hexagonal BaPd₂Ag₃ [P6/mmm]
functional: r2SCAN meta-GGA
formation energy: -0.3 eV/atom

tetragonal BaPtGa₆ [P4/mmm]
functional: r2SCAN meta-GGA
formation energy: -0.6 eV/atom

tetragonal Rb₄AgCu₃F₁₂ [I4/mmm]
functional: r2SCAN meta-GGA
formation energy: -2.3 eV/atom

trigonal Y₂ScAs₃ [P-3m1]
functional: r2SCAN meta-GGA
formation energy: -1.7 eV/atom

tetragonal CoNiAs [P4/nmm]
functional: r2SCAN meta-GGA
formation energy: -0.1 eV/atom

monoclinic C₆H₁₆MgO₈ [P2₁/c]
functional: r²SCAN+rVV10
formation energy: -0.9 eV/atom

C14H10N2O [P-1]
functional: r²SCAN+rVV10
formation energy: -0.1 eV/atom

Li5NbO5 [C2/m]
functional: r2SCAN meta-GGA
formation energy: -2.5 eV/atom

monoclinic Cs₂RbSbBr₆ [P2₁/c]
functional: r²SCAN+rVV10
formation energy: -1.5 eV/atom

NiPd6Zn2 [P42/mnm]
functional: r2SCAN meta-GGA
formation energy: -0.3 eV/atom

tetragonal NbPt₉Sn₂ [P4/mmm]
functional: r2SCAN meta-GGA
formation energy: -0.5 eV/atom

L12 ErAl₃
functional: r2SCAN meta-GGA
formation energy: -0.5 eV/atom